{"formula": "otherwise adsorbate-free Ge(001)-(2×1)", "case": "reaction SiHCl2* → SiHCl* + Cl* (decomposition of an adsorbed fragment; the group's Cl moves to a surface Ge atom that is three or more bonds from its site, and its Si atom bonds to a surface Ge atom that is two bonds from its site) at the two atoms of one dimer (Ge-SiHCl2 and Ge-H), 2.56 nm² supercell", "xc": "rev-vdW-DF2//r²SCAN+rVV10", "remark": "not checked against measurements; the reference surface relaxed to a lower form", "ΔEr (product at best site found) [eV]": 0.11}
{"formula": "elementary step CH3CH2OH* → CH3CH2O* + H* on PF3-covered Ru(0001) with 2.9 preadsorbed PF3 per nm²", "case": "supercell area of 1.02 nm²", "xc": "rev-vdW-DF2", "remark": "not checked against measurements", "energy change of the surface reaction, each species adsorbed on its own [eV]": -0.61}
{"formula": "CH3NCH* dissociation to CH3NC* + H* on the RuAl(110) surface exposing both Al and Ru", "xc": "rev-vdW-DF2", "remark": "not checked against measurements", "energy change of the surface reaction, each species adsorbed on its own [eV]": -0.06}
{"formula": "amorphous phase of LaAlO3", "case": "reaction Al-O + HF → Al-F + H-O of one molecule with one Al-O bond, one representative site: d(Al–O) = 1.79 Å, attacked Al neighbors 4 O, leaving O neighbors 2 Al + 1 La, ∠Al–O–X = 93°, 126° from this bond", "xc": "rev-vdW-DF2 on r²SCAN+rVV10 geometries", "remark": "the same calculation in r2SCAN+rVV10 missed its lab check on reaction energies; a learned potential made the glass; other bonds change too; the search is unsure in glasses with a metal; the molecule falls apart with no barrier; the attacked bond doesn't fully break; includes a lasting rearrangement of the glass", "reaction energy ΔE referenced to the isolated molecule and the bare glass, negative if favorable [eV]": -0.68}
{"formula": "surface reaction MoO2I_ads → MoOI_ads + O_ads on single-crystal Mo(111)", "xc": "r²SCAN+rVV10//rev-vdW-DF2", "remark": "this method puts whole depositions too far uphill; a pose with a barely broken bond is lower", "energy change of the surface reaction, each species adsorbed on its own [eV]": 0.14}
{"formula": "the reaction IrF* + H* → Ir* + HF* on Ir(100)", "xc": "optB88-vdW//rev-vdW-DF2", "remark": "this method puts whole depositions too far uphill", "energy change of the surface reaction, each species adsorbed on its own [eV]": 1.44}
{"formula": "α-quartz SiO2(0001) with a silanol number of 9.7 OH/nm² (all geminal)", "case": "etch step (*O)SiF3 + HCl(g) + NH3(g) → *OH + NH3(g) + SiClF3(g) (HCl breaking the last Si-O back bond, with NH3 as the proton's relay; once the site has reacted with 1 HF), cell area 1.44 nm²", "xc": "rev-vdW-DF2//r²SCAN+rVV10", "remark": "not checked against measurements", "ΔE (separated reactants → separated products) [eV]": 0.16, "relative energy of the adsorbed product state (separated reactants = 0) [eV]": -0.30, "E(both gaseous products desorbed) − E(both adsorbed) [eV]": 0.46}
{"formula": "Si(110) with a full layer of H, one on each top Si atom", "case": "etch step Cl(g) → Cl (on the site's own Si), with the surface's Si-Si parted (the first reaction of Cl• near the Si-Si chain bond of (*Si)(*SiH)2SiCl), 1.25 nm² supercell", "xc": "RPBE//r²SCAN+rVV10", "remark": "not checked against measurements; without the halogen atom's spin-orbit coupling", "ΔE from the separated reactants to the product [eV]": -1.37}